In experiments on GaAs (F-43m), the Knoop hardness is 7.35 GPa (300 K), the longitudinal speed of sound is 5.12 km/s, the transverse speed of sound is 3.35 km/s (300 K) and the Debye temperature is 344 K (0 K). Calculations on cubic gallium(III) arsenide with PET-MAD-S 1.6 (machine-learned potential) yield a Vickers hardness (empirical estimate) of 6.109 GPa, a longitudinal speed of sound in a polycrystal of 4.706 km/s, a transverse speed of sound in a polycrystal of 2.773 km/s and an elastic Debye temperature of 322.5 K.